Simulation summary

formula; case; functional; Ga–O(leaving group) Wiberg bond index; q_IAO(central Ga) [e]; IAO charge on the leaving O [e]
first reaction intermediate in the scission of the Ga–O linkage of GaF₂(H₂O)–OGa(OH)₂(H₂O) (modelling Ga₂O₃) by HF assisted by H₃O⁺ in water; "3 further explicit waters, etchant at 1 mol/L, its parts already together, a path on which the metal first binds the new group; at this point: with the bond whole and a new group other than water on the metal"; ωB97M-V/SMD//B3LYP-D4; 0.42; 1.38; -0.81